DFT results

WC predicts that TiC (space group #187) has a calculated energy band gap of 0.00 eV.

optB86b-vdW predicts that C2As2F12N2Te4 (space group #14) (at p = 1 GPa) has a calculated energy band gap of 1.60 eV.